DFT results

| crystal | space group | system | theory | remark | result |
|---|---|---|---|---|---|
| shandite-type Ni3In2Se2 | - | substitutional tellurium on the selenium site, substitution level 1/8 | r2SCAN+SOC | - | substitution energy 0.88 eV |
| Mn2AuN | R-3m | (11-20) surface, 4.3 Å film | PBEsol | doubtful | density of states within about 0.2 eV of the Fermi level 0.651 states/eV per atom; spin polarisation near the Fermi level -18.70 %; largest spin moment on one atom 2.925 μB |
| Mg2Cd2S3Te | R3m | substitutional iodine on the tellurium site, substitution level 1/4 | HSE06 | - | computed widest gap near the Fermi level 1.843 eV; computed gap between filled and empty levels 0.000 eV |
| Fe2Co5Si | Pbam | (100) surface, d_slab = 4.8 Å | PBEsol | - | density of states within about 0.2 eV of the Fermi level 1.081 states/eV per atom; spin polarisation near the Fermi level -43.74 %; largest spin moment on one atom 2.921 μB |
| Rb2NaMnO4 | P2_1/m | - | PBEsol | - | largest spin moment on one atom 1.444 μB |
| ordered W0.75Mo0.25N | Pmn2_1 | neutral nitrogen vacancy (next to 1 Mo and 5 W), 32-atom supercell, referenced to the pure elements | vdW-DF2 | doubtful: it includes the strain energy of another functional's geometry | formation energy -0.63 eV |
| CrTi3C2N2 | P4mm | substitutional phosphorus on the carbon site (next to 1 Cr and 5 Ti), substitution level 1/8 | HSE06 | - | density of states within about 0.4 eV of the Fermi level 0.173 states/eV per atom; spin polarisation near the Fermi level -5.92 %; net spin moment of the cell 0.159 μB; largest spin moment on one atom 2.523 μB |
| Rb2PdF3Br | Amm2 | (110) surface, 7.2 Å film | HSE06 | doubtful: the cells may differ in a second way, such as a distortion that only some of them made, so their differences needn't come from the stated change | electron affinity 2.42 eV |
| Sc2Pd4Zn3 | C2/m | - | PET-OMat-S (machine-learned potential) | - | elastic Debye temperature 283.5 K |
| NaBa3SbO6 | R-3c | neutral barium vacancy, calculated in a cell of 44 atoms | DSH | - | computed widest gap near the Fermi level 3.662 eV; computed gap between filled and empty levels 2.294 eV; net spin moment of the cell 2 μB; largest spin moment on one atom 0.786 μB |
| ZrNbAlC | P63mc | Ta substituting for Nb, 1 in 8 | TM | doubtful: it includes the strain energy of another functional's geometry | substitution energy -0.02 eV |
| MgCuAs | P63mc | (10-10) surface, 7.1 Å film | BEEF-vdW | - | electron affinity 4.39 eV |
| Ti3GeN | Cmcm | neutral germanium-on-titanium antisite defect (15-fold site), 30-atom supercell, referenced to the pure elements | MACE-MPA-0 (machine-learned potential) | - | formation energy 3.16 eV |
| MnFeAl2 | Fm-3m | (110) surface, d_slab = 8.2 Å | LDA | - | density of states within about 0.2 eV of the Fermi level 0.768 states/eV per atom; spin polarisation near the Fermi level -45.36 %; largest spin moment on one atom 2.603 μB |
| NbV2Sn2S10 | P-3m1 | - | HSE06+D3(BJ) | - | density of states within about 0.4 eV of the Fermi level 0.179 states/eV per atom; spin polarisation near the Fermi level 57.22 %; largest spin moment on one atom 1.160 μB |
| KZrTe2 | R3m | - | HISS+SOC | - | density of states within about 0.2 eV of the Fermi level 0.492 states/eV per atom; mean Fermi velocity 4.669 10⁵ m/s |